According to r²SCAN+U, NbNi₃O₆ in P1̄ has a largest atomic magnetic moment of 1.66 μ_B, a Js of 0.00 T and an energy change from FM to the most stable non-FM ordering of -52 meV per magnetic atom.

According to r2SCAN, RuGa₂O₅ in C2/c has a largest atomic magnetic moment of 1.11 μ_B, a Js of 0.00 T and an energy change from FM to the most stable non-FM ordering of -22 meV per magnetic atom.

At the r2SCAN level, Mo₃N₄ in P3̄1m shows a largest atomic magnetic moment of 1.09 μ_B, a Js of 0.00 T, a magnitude of the spin polarization at the Fermi level of 0.00 % and an energy change from FM to the most stable non-FM ordering of -110 meV per magnetic atom.

According to r2SCAN, ZrFe2Si2 in I4/mmm has a largest atomic magnetic moment of 2.56 μ_B, a Js of 0.00 T, a magnitude of the spin polarization at the Fermi level of 0.00 % and an energy change from FM to the most stable non-FM ordering of -14 meV per magnetic atom.

At the r2SCAN level, TaMn₂O₆ in P4₂nm shows a largest atomic magnetic moment of 3.11 μ_B, a Js of 0.00 T and an energy change from FM to the most stable non-FM ordering of -2 meV per magnetic atom.

According to r²SCAN+rVV10, Ru₂ZrO₇ in Pnna has a largest atomic magnetic moment of 1.08 μ_B and a Js of 0.00 T.

At the r2SCAN level, Mo₂ZrO₅ in P1 shows a largest atomic magnetic moment of 0.42 μ_B and a Js of 0.00 T.

At the r2SCAN level, MnCo2Cu2Be2Ga in P4/mmm shows a largest atomic magnetic moment of 3.91 μ_B, a Js of 0.00 T, a magnitude of the spin polarization at the Fermi level of 0.00 % and an energy change from FM to the most stable non-FM ordering of -65 meV per magnetic atom.

According to r2SCAN, CrFeMnLaN₄ in P1 has a largest atomic magnetic moment of 3.41 μ_B, a Js of 0.03 T, a magnitude of the spin polarization at the Fermi level of 10 % and an energy change from FM to the most stable non-FM ordering of -345 meV per magnetic atom.

According to r2SCAN, V3Fe3Sn4 in P-1 has a largest atomic magnetic moment of 2.75 μ_B, a Js of 0.00 T and a magnitude of the spin polarization at the Fermi level of 0.00 %.

According to r²SCAN+U+rVV10, BiCoMn2O6 in C2221 (remark: the magnetic order is undecided) has a largest atomic magnetic moment of 3.34 μ_B, a Js of 0.61 T and an energy change from FM to the most stable non-FM ordering of -25 meV per magnetic atom.

According to r2SCAN, Pt₂PdNi₃ in P4/mmm has a largest atomic magnetic moment of 0.95 μ_B, a Js of 0.56 T, a magnitude of the spin polarization at the Fermi level of 69 % and an energy change from FM to the most stable non-FM ordering of 45 meV per magnetic atom.